{"formula": "near-interface V_O at the 4H-SiC(1-100)/SiO2 interface", "case": "a-SiO2 side, 2.0 Å from interface 1, site with 2 Si nearest neighbors", "xc": "HSE06", "remark": "one site in one model; one charge is only metastable; a nearby site is lower; a lower state of another sort isn't counted; the carrier is trapped on other atoms nearby; this method missed its lab check; includes rebonding", "Franck–Condon level for -2 → -1 above the valence band top of 4H-SiC [eV]": 2.68, "relaxation energy after the vertical transition from charge -2 to -1 [eV]": 1.62, "mass-weighted distortion ΔQ (-1/-2) [amu^½ Å]": 13.9}
{"formula": "interstitial C near the interface of Al2O3 on 4H-SiC(0001)", "case": "1.7 Å into the amorphous Al2O3 from interface 2, the C face, (000-1), of 4H-SiC against Al2O3, bonded to 1 Al + 2 O at charge 0, bonded to 2 Al + 1 O at charge -4", "xc": "HSE06", "remark": "one site in one model; includes a wider rearrangement of the stack; its rebonding leaves an atom further out short of a bond; involves a charge that breaks a bond of the interface's own; the defect moves or rebonds away from this site; not converged with the cell's size; this method missed its lab check; includes rebonding", "Franck–Condon level for 0 → -1 above the valence band top of 4H-SiC [eV]": 3.55, "relaxation energy after the vertical transition from charge 0 to -1 [eV]": 2.44, "mass-weighted distortion ΔQ (0/-1) [amu^½ Å]": 12.6}